Computed values

MgYScAu2 in I-4m2
functional: hybrid DFT (HSE06)
remark: without LO-TO splitting
highest Γ-point phonon frequency: 328 cm-1

Ge3 In1 Ni4 in Im$\bar{3}$m, No. 229, cell parameters taken from Ni$_4$AlGe$_3$
functional: PET-OMat-S (machine-learned potential)
remark: without LO-TO splitting
highest Γ-point phonon frequency: 277 cm-1

Br1 Cs2 F5 K1 Mo1 in I4mm, No. 107, (001) biaxial strain, ε = -1.5%
functional: DFT (r2SCAN)
remark: without LO-TO splitting
highest Γ-point phonon frequency: 483 cm-1

As1 Li1 Sr1 in P4/nmm, No. 129, cell parameters taken from LiSrP
functional: PET-MAD-S 1.6 (machine-learned potential)
remark: without LO-TO splitting
highest Γ-point phonon frequency: 400 cm-1

Cu2 S1 Se3 Si1 Zn1 in Cm, No. 8, (001) biaxial strain, ε = +0.8%
functional: DFT (r2SCAN)
remark: without LO-TO splitting
highest Γ-point phonon frequency: 450 cm-1

GaAl3N4 in R3m
functional: DFT (PBEsol)
remark: without LO-TO splitting
highest Γ-point phonon frequency: 816 cm-1

alpha-SnS in Pnma, +3% biaxial strain in the (001) plane, other dimensions held
functional: DFT (r2SCAN)
remark: without LO-TO splitting
highest Γ-point phonon frequency: 298 cm-1

Si6 Ta2 W1 in C222, No. 21
functional: hybrid DFT (HSE06)
remark: without LO-TO splitting
highest Γ-point phonon frequency: 441 cm-1

Cd1 I6 Sn2 in C2/m, No. 12, +1% axial strain along [100] at fixed cross-section
functional: rVV10
remark: without LO-TO splitting
highest Γ-point phonon frequency: 131 cm-1

Ag1 H1 Se1 in Aem2, No. 39
functional: PBEsol+D3(BJ)
remark: without LO-TO splitting
highest Γ-point phonon frequency: 2198 cm-1

C2 Li1 O2 in C2/m, No. 12, (010) biaxial strain, ε = +1%
functional: HISS
remark: without LO-TO splitting
highest Γ-point phonon frequency: 1955 cm-1

Mn1 Si2 in Fm$\bar{3}$m, No. 225
functional: DFT (r2SCAN)
remark: without LO-TO splitting
highest Γ-point phonon frequency: 350 cm-1

In4BP5 in R3m
functional: PET-OMat-S (machine-learned potential)
remark: without LO-TO splitting
highest Γ-point phonon frequency: 691 cm-1

Br2 O2 Sr2 Zn1 in C2/m, No. 12, cell parameters taken from Sr$_2$ZnO$_2$I$_2$
functional: DFT (PBEsol)
remark: without LO-TO splitting
highest Γ-point phonon frequency: 657 cm-1

ordered Cs$_{1.5}$Rb$_{0.5}$AuAs in Pm, No. 6
functional: DFT (PBEsol)
remark: without LO-TO splitting
highest Γ-point phonon frequency: 207 cm-1

CsLaTe2 in R-3m
functional: PET-MAD-S 1.6 (machine-learned potential)
remark: without LO-TO splitting
highest Γ-point phonon frequency: 123 cm-1